{"formula": "orthorhombic Zn2Au3Pd3Ca8", "sg": "Fmm2, orthorhombic", "xc": "r²SCAN+rVV10", "formation energy [eV/atom]": -0.63}
{"formula": "CuIr", "case": "slab cut parallel to the (100) plane, roughly 11 Å in thickness, a {111} face of the cubic parent, outermost copper substituted with silver", "xc": "LDA", "density of states within about 0.2 eV of the Fermi level [states/eV per atom]": 1.180}
{"formula": "monoclinic GaIn2P2As", "sg": "Cm, monoclinic", "case": "(010) face, 8.2 Å thick film", "xc": "HSE03", "remark": "doubtful: it includes the strain energy of another functional's geometry", "surface energy [J/m2]": 0.61}
{"formula": "Ti2MoCo", "sg": "Fm-3m", "case": "Hf substituting for Ti, 1 in 16", "xc": "LDA", "remark": "doubtful: it includes the strain energy of another functional's geometry", "substitution energy [eV]": 0.33}
{"formula": "trigonal W3TaS2Se6", "sg": "P3m1, trigonal", "case": "As substituting for S (As(S)) (site 2 of 2), 1 of 6 replaced", "xc": "rev-vdW-DF2", "substitution energy [eV]": 2.00}
{"formula": "tetragonal Ni2FeNb", "sg": "I4/mmm, tetragonal", "case": "vanadium substituting for Nb, 1 of 9 replaced", "xc": "r2SCAN", "remark": "doubtful", "substitution energy [eV]": -0.08}
{"formula": "HfTi2C", "sg": "Cmmm", "case": "(100) surface, 6.9 Å film", "xc": "LDA", "calculated band gap [eV]": 0.00}
{"formula": "tetragonal CoHfGe", "sg": "P4/nmm, tetragonal", "xc": "HISS", "density of states within about 0.4 eV of the Fermi level [states/eV per atom]": 0.417}
{"formula": "monoclinic W3NbSe5Te3", "sg": "Cm, monoclinic", "case": "neutral vacant Se site (Va(Se)) (site 1 of 5), periodic cell with 24 atoms", "xc": "rVV10", "remark": "doubtful: it relaxed to a cell whose proportions differ from the given one's by over 8%", "density of states within about 0.4 eV of the Fermi level [states/eV per atom]": 0.352}
{"formula": "trigonal SnTiS2Se2", "sg": "P3m1, trigonal", "case": "Sb substituting for Se (Sb(Se)) (site 3 of 4), 1 of 16 replaced", "xc": "rVV10", "remark": "doubtful", "substitution energy [eV]": 0.95}
{"formula": "orthorhombic Pt4CoFe5", "sg": "Pmmm, orthorhombic", "xc": "r2SCAN", "density of states within about 0.2 eV of the Fermi level [states/eV per atom]": 0.652, "spin polarisation near the Fermi level [%]": -63.36, "shear modulus (Hill average) [GPa]": 74.24, "Young's modulus (Hill average) [GPa]": 199.3, "largest spin moment on one atom [μB]": 3.319, "Poisson's ratio (Hill average)": 0.342}
{"formula": "monoclinic InAuPd4", "sg": "C2/m, monoclinic", "case": "(100) face, 4.2 Å thick film", "xc": "HSE06", "remark": "doubtful: it includes the strain energy of another functional's geometry", "surface energy [J/m2]": 1.39}
{"formula": "rhombohedral Pt3Ba", "sg": "R-3m, rhombohedral", "case": "(11-20) face, 6.8 Å thick film", "xc": "HSE06", "remark": "doubtful: it includes the strain energy of another functional's geometry", "surface energy [J/m2]": 1.32}
{"formula": "tetragonal Sc5Se4S", "sg": "I4/m, tetragonal", "case": "neutral S-on-Se antisite (S(Se)), periodic cell with 30 atoms", "xc": "r2SCAN", "remark": "doubtful: the average over energy may be far from the value at the Fermi level itself, and can even change the other way", "density of states within about 0.4 eV of the Fermi level [states/eV per atom]": 0.496}
{"formula": "rhombohedral In3Se4", "sg": "R-3m, rhombohedral", "case": "two-dimensional (2D) nanosheet, thickness 1 layer", "xc": "LDA", "density of states within about 0.2 eV of the Fermi level [states/eV per atom]": 0.174}
{"formula": "rhombohedral BiYLaTe", "sg": "R3m, rhombohedral", "case": "(11-20) face, 9.0 Å thick film", "xc": "LDA", "remark": "doubtful: it includes the strain energy of another functional's geometry", "surface energy [J/m2]": 0.98}